Simulation summary

Task: estimate the SOGGA result for Na2ZnSnSe4 [#42].
Answer: relative energy vs. the I-42m ordering with 100% heteroatomic pairs 17.67 meV per atom

Task: estimate the LDA result for BeTl2GeTe4 [#121] (I-42m-type order, 33% pairs of dissimilar atoms) (remark: doubtful: it includes the strain energy of another functional's geometry).
Answer: relative energy vs. the I-42m ordering with 100% heteroatomic pairs 29.35 meV per atom